DFT results

Compound; Space group; Case; Method; Remark; Result
ZrVAg₂Ga₄; P4mm; -; r2SCAN; doubtful: the cells may be in different spin or electronic states, so their differences needn't come from the stated change; lattice constant c 9.050 Å
Sc₃Pd₁₂In; P4/mmm; Zn at the Pd position (Zn_Pd) (site 4 of 5), doped with 8.33% zinc; r2SCAN; -; "lattice constant c 16.15 Å; mean distance from the doped site to its 12 nearest neighbours 2.832 Å; change in volume per atom -0.137 %"
KN₂O₂SF₅; P2₁/m; Se at the S position (Se_S), 1-in-4 replacement; r²SCAN+D3(BJ); doubtful; lattice constant c 10.64 Å
tetragonal red lead; -; As at the O position (As_O) (site 1 of 2), 1-in-16 replacement; r2SCAN; -; "lattice constant c 6.732 Å; mean distance from the doped site to its 3 nearest neighbours 2.744 Å; change in volume per atom 2.460 %"
Pt2TeSCl4; P1; -; r²SCAN+rVV10; doubtful: two programs disagree under rev-vdW-DF2; lattice constant c 7.667 Å
MgCN2; R-3m; Se substituting for Mg, 25% Se; HSE06; -; "lattice constant c 14.12 Å; mean distance from the doped site to its 6 nearest neighbours 2.389 Å; change in volume per atom 9.695 %"
Cs₂US₄; I4/mmm; vanadium at the U position, 1-in-5 replacement; PBEsol; -; "lattice constant c 16.97 Å; mean distance from the doped site to its 6 nearest neighbours 2.449 Å; change in volume per atom -1.670 %"
Au₄InBi; Cmcm; Pb at the In position (Pb_In), doped with 25% lead; r2SCAN; doubtful: two programs disagree under PBEsol; lattice constant c 6.995 Å
WTiO₄; I4̄m2; N at the O position (N_O) (next to 2 Ti and 1 W), doped with 12.5% nitrogen; r2SCAN; doubtful: the cells may differ in a second way, such as a distortion that only some of them made, so their differences needn't come from the stated change; "lattice constant c 9.145 Å; change in volume per atom 6.252 %"
Cu₄I₃Cl; P4̄2m; biaxially strained by -1% in the ordered crystal's own (001) plane; PBEsol; doubtful; lattice constant c 5.873 Å
Bi2Si3O9; P63/m; In substituting for Si, 1 in 6; r2SCAN; -; "lattice constant c 9.782 Å; mean distance from the doped site to its 4 nearest neighbours 2.030 Å; change in volume per atom 3.199 %"
6R-tantalum disulfide; -; N at the S position (N_S) (site 1 of 4), 1-in-16 replacement; r²SCAN+D3(BJ); doubtful; lattice constant c 35.72 Å